Crystal  Space group  Functional  Remark  Magnetization M [μ_B/atom]
RbCu2VS4  Ama2  r²SCAN  -  0.0
Al3 Fe1 Sc4  Im-3m, #229  r²SCAN  -  0.1
C1 Co1 Pr2  Immm, #71  r²SCAN  4f moments left out  0.0
La2 N3 Ti1  Immm, #71  r²SCAN  -  0.0
Ni1 Ru3 Y2  R-3m, #166  r²SCAN  -  0.0
G-phase Ti6Co7Al16  -  r²SCAN  -  0.1
α-LiAlH4  -  r²SCAN  -  0.0
La6 O12 Os1  R-3, #148  r²SCAN  the magnetic order is undecided  0.1
Sr2LaRuO6  R-3  r²SCAN  -  0.0
Ga2 Mg1 Ni3  P63/mmc, #194  r²SCAN  -  0.0
K2LiMnH6  Fm-3m  r²SCAN  -  0.4
C1 Si1 V2  P63/mmc, #194  r²SCAN  -  0.0
ordered Rb0.5Li0.5PO3  Fdd2, #43  r²SCAN  -  0.0
Ag3Sb  Pmmn  r²SCAN  -  0.0
Ag1 Ba2 O3  Immm, #71  HSE  -  0.0
Ge1 Hg1 Na2 Se4  I-4, #82  r²SCAN  -  0.0
Sc2HfN2  R-3m  r²SCAN  -  0.0
PrMnO4  I41/amd  r2SCAN+U  4f moments left out  0.0
Ag1 As1 In2 Se2  Cm, #8  r2SCAN+rVV10  -  0.0
O13 Sr5 Ti5  P4/m, #83  r²SCAN  the magnetic order is undecided  0.2
Ir1 Zr3  I-42m, #121  r²SCAN  -  0.1
Ga1 La1 Se2  Pm, #6  r2SCAN+rVV10  -  0.0
Cr1 Hg1 O5 P1  C2/c, #15  r2SCAN+U  -  0.0
Ba2 Nb2 O7  Cmcm, #63  r²SCAN  -  0.0